DFT results

Calculations on an O atom (bonded to 2 In, 1 Ga and 1 Zn; 3.01 Å from the defect) at interstitial H (charge +1; as a hydroxyl; nearest metals Zn at 2.4 Å, Ga at 2.6 Å, Ga at 2.6 Å, In at 3.1 Å and Zn at 3.2 Å) in a-InGaZnO₄ at a low density of 5.53 g/cm³ with DFT-r2SCAN (remark: such values missed their lab check; a learned potential made the glass) yield a ¹⁷O QCC (C_Q) of 3.07 MHz and a η_Q of 0.77. With PBEsol at r2SCAN's lattice, we obtain for the F_O–C_Si center in α-quartz SiO₂ (charge 0, C1 symmetry, local vibrational mode: the 2nd highest of 4, mainly a stretch of Si-F, in a phonon gap) (remark: its lab check passed, but had no case like this) a harmonic frequency ω of 924 cm^-1.